Computed values

| crystal | symmetry | system | theory | remark | result |
|---|---|---|---|---|---|
| bare RuAl (110) substrate | - | C atom (in C4H9S; bonded to 2 H and 2 C; one of 2 alike) of reacted BuSH (split into C4H9S (on Ru) and H (on Ru)), coverage 1.00 × 10¹⁴ cm⁻² | r2SCAN on r2SCAN+rVV10 geometries | other products may be lower | Bader charge on C in the ground state 0.00 e; Bader charge on core-ionised C, counting the hole's positive charge -1.06 e; change in adsorbate Bader electron population from the ground state to the core-hole state (overestimates electron transfer) 0.50; spread of the C 1s initial-state shifts across like atoms (highest minus lowest) 0.22 eV |
| bare GaAs (110) substrate | - | C atom (in C3H9Si; bonded to 3 H and Si; one of 3 alike) of the adsorbed product of the step SiMe3(NMe2) → SiMe3* + NMe2*, coverage 0.74 × 10¹⁴ cm⁻² | r2SCAN on r2SCAN+rVV10 geometries | the product may have lower forms | Bader charge on C in the ground state -0.79 e; Bader charge on core-ionised C, counting the hole's positive charge -1.40 e; change in adsorbate Bader electron population from the ground state to the core-hole state (overestimates electron transfer) 0.31; spread of the C 1s initial-state shifts across like atoms (highest minus lowest) 0.16 eV |
| bare Ru(0001) | - | C atom (bonded to H and 2 C, and to 2 Ru of the surface; one of 2 alike) of intact adsorbed Pt(MeCp)Me3, coverage 0.99 per nm² | r2SCAN on r2SCAN+rVV10 geometries | partly dissociated, with a bond stretched by over 18%; at best metastable, as a reacted form is lower | Bader charge on C in the ground state -0.26 e; Bader charge on core-ionised C, counting the hole's positive charge -1.12 e; change in adsorbate Bader electron population from the ground state to the core-hole state (overestimates electron transfer) 0.90; spread of the C 1s initial-state shifts across like atoms (highest minus lowest) 0.07 eV |
| clean Rh(111) | - | C atom (in C2H5Ga; bonded to 3 H and C) of reacted GaEt3 (split into C2H5Ga (on Rh) and 2 × C2H5 (on Rh)), coverage 1.01 × 10¹⁴ cm⁻² | r2SCAN on r2SCAN+rVV10 geometries | other products may be lower | Bader charge on C in the ground state 0.02 e |
| α-cristobalite SiO2(101) with 4.9 single silanols per nm² | - | C atom (in C2H7O2Si; bonded to 3 H and Si; one of 2 alike) of the adsorbed product of the step O-SiMe2(NMe2)* + H2O2 → O-SiMe2(OOH)* + HNMe2 (earlier: SiMe2(NMe2)2 binds at O-H and loses NMe2 as HNMe2), coverage 0.61 per nm² | r2SCAN on r2SCAN+rVV10 geometries | the product may have lower forms | Bader charge on C in the ground state -0.78 e; Bader charge on core-ionised C, counting the hole's positive charge -1.41 e; change in adsorbate Bader electron population from the ground state to the core-hole state (overestimates electron transfer) 0.07; spread of the C 1s initial-state shifts across like atoms (highest minus lowest) 0.15 eV |
| bare amorphous InGaZnO4 | - | C atom (bonded to 2 F and C, and to O of the surface; one of 2 alike) of intact adsorbed hexafluorobutadiene, coverage 0.86 per nm² | r2SCAN on r2SCAN+rVV10 geometries | one small patch, and a learned potential made the glass; a bond of the surface opens | Bader charge on C in the ground state 1.80 e; Bader charge on core-ionised C, counting the hole's positive charge 0.72 e; change in adsorbate Bader electron population from the ground state to the core-hole state (overestimates electron transfer) 0.91; spread of the C 1s initial-state shifts across like atoms (highest minus lowest) 0.32 eV |
| hydroxylated monoclinic ZrO2(-111), with 4.5 bridging OH per nm² | - | C atom (in C7H11HfN; bonded to 3 H and N; one of 2 alike) of the adsorbed product of the step O-H* + O-Hf(C5H5)(NMe2)2* → (O)2Hf(C5H5)(NMe2)* + HNMe2 (earlier: HfCp(NMe2)3 binds at O-H and loses NMe2 as HNMe2), coverage 0.75 per nm² | r2SCAN on r2SCAN+rVV10 geometries | the product may have lower forms | Bader charge on C in the ground state 0.34 e; Bader charge on core-ionised C, counting the hole's positive charge -0.78 e; change in adsorbate Bader electron population from the ground state to the core-hole state (overestimates electron transfer) 0.16; spread of the C 1s initial-state shifts across like atoms (highest minus lowest) 0.19 eV |
| gaseous tert-butanethiol (tBuSH) | - | C atom (bonded to 3 H and C; one of 3 alike), free molecule | r2SCAN on r2SCAN+rVV10 geometries | - | Bader charge on C in the ground state 0.04 e; Bader charge on core-ionised C, counting the hole's positive charge -1.08 e; spread of the C 1s initial-state shifts across like atoms (highest minus lowest) 0.06 eV |
| bare AlN (10$\bar{1}$0) substrate | - | C atom (bonded to 3 H and N; one of 2 alike) of intact adsorbed SiMe3(NMe2), coverage 1.08 × 10¹⁴ cm⁻² | r2SCAN on r2SCAN+rVV10 geometries | at best metastable, as a reacted form is lower | Bader charge on C in the ground state 0.24 e; Bader charge on core-ionised C, counting the hole's positive charge -0.83 e; change in adsorbate Bader electron population from the ground state to the core-hole state (overestimates electron transfer) 0.14; spread of the C 1s initial-state shifts across like atoms (highest minus lowest) 0.12 eV |
| monoclinic gallium oxide | - | C$_\text{O}$, charge -2, on the O site with 4 Ga at 1.87 to 2.07 Å, atom: C with 4 Ga at 1.86 to 1.95 Å, part of the defect | r2SCAN | - | ground-state Bader charge of C -1.52 e |
| bare Si(100), with buckled dimers (p(2×2)) | - | C atom (bonded to 2 H, C and S) of intact adsorbed EtSH, coverage 0.85 per nm² | r2SCAN on r2SCAN+rVV10 geometries | at best metastable, as a reacted form is lower | Bader charge on C in the ground state -0.11 e |
| molybdenite (molybdenum disulfide) | P6$_3$/mmc | C$_\text{S}$–Va$_\text{S}$ complex, 2H polytype, at the measured lattice, charge 0, atom: C with 3 Mo at 1.96 Å, part of the defect | r2SCAN | - | ground-state Bader charge of C -1.12 e |
| (2×2)-O_fcc/Ir(111) at θ_O = 0.25 | - | C atom (bonded to 2 O and C) of intact adsorbed acetic acid, coverage 0.98 × 10¹⁴ cm⁻² | r2SCAN on r2SCAN+rVV10 geometries | at best metastable, as a reacted form is lower | Bader charge on C in the ground state 1.59 e; Bader charge on core-ionised C, counting the hole's positive charge 0.39 e; change in adsorbate Bader electron population from the ground state to the core-hole state (overestimates electron transfer) 0.83 |
| pristine α-Al$_2$O$_3$(0001) | - | C atom (bonded to 2 F and 2 C; one of 4 alike) of intact adsorbed octafluorocyclobutane, coverage 0.73 × 10¹⁴ cm⁻² | r2SCAN on r2SCAN+rVV10 geometries | - | Bader charge on C in the ground state 1.32 e; spread of the C 1s initial-state shifts across like atoms (highest minus lowest) 0.38 eV |
| clean Mo(110) | - | C atom (in C4H9S; bonded to 3 H and C) of reacted BuSH (split into C4H9S (on Mo) and H (on Mo)), coverage 0.89 × 10¹⁴ cm⁻² | r2SCAN on r2SCAN+rVV10 geometries | other products may be lower | Bader charge on C in the ground state 0.02 e |
| TiSi$_2$ (titanium disilicide) | Fddd | C trapped at a vacancy of Si, C adjacent to 3 Si and 1 Ti | r2SCAN | - | net Bader charge of carbon -2.45 e; QTAIM atomic basin volume of C 15.6 Å³ |